First-principles data

According to DFT-r2SCAN, a (12-32)-oriented surface of rhombohedral SrRh12B6 (space group R-3m) has a surface energy per unit area of 2.14 J m-2.

According to DFT-r2SCAN, a (111)-oriented surface of cubic Li3Pb (space group Fm-3m) has a surface energy per unit area of 0.59 J m-2.